{"compound": "YPb₂SbO₆", "space_group": "#12", "system": "neutral Sb vacancy, supercell of 40 atoms", "method": "HSE06", "computed widest gap near the Fermi level [eV]": 1.529, "computed gap between filled and empty levels [eV]": 0.000}
{"compound": "Y₃Pt₂Zn₉", "space_group": "#12", "system": "neutral Pt antisite on the Zn site (5-fold site), pure-element reservoirs, 28-atom supercell", "method": "r2SCAN+SOC", "remark": "doubtful: it includes the strain energy of another functional's geometry", "defect formation energy [eV]": -1.09}
{"compound": "La2Au4Ga3Sb", "space_group": "P-4m2", "system": "neutral Ga interstitial, 30-atom cell", "method": "PBEsol", "density of states within about 0.4 eV of the Fermi level [states/eV per atom]": 0.454}
{"compound": "VMoRu", "space_group": "#129", "method": "PET-OMat-S (machine-learned potential)", "volume [Å³ per atom]": 14.4}